Computed values

r²SCAN on HSE06 geometries predicts that a Li dopant on an Al site complexed with a Sc dopant on an Al site (Li_Al–Sc_Al) in wurtzite aluminum nitride (charge +1, spin 3/2, about Cs symmetry, nucleus: N with 3 Al at 1.89 to 1.92 Å and 1 Li at 2.07 Å, 3.53 Å from the atom with the most spin, mean of 2 alike) (remark: in a test radical the isotropic part was over 25% off the all-electron value) has an isotropic hyperfine parameter A_iso of ¹⁴N of 12.8 MHz and a nitrogen-14 anisotropic hyperfine parameter (A∥ − a)/2 of 10.6 MHz.